Compound & Case & Method & N↑ − N↓ in the atom's Voronoi cell [electrons] \\
\hline
diamond cubic Si & zinc-vacancy complex (V$_\text{Si}$–Zn$_\text{Si}$), charge -1, spin 1/2, about Cs symmetry, nucleus: Si with 4 Si at 2.35 to 2.36 Å, 8.74 Å from the atom with the most spin, mean of 2 alike & DD-PBE0 on HSE06 geometries & 0.019 \\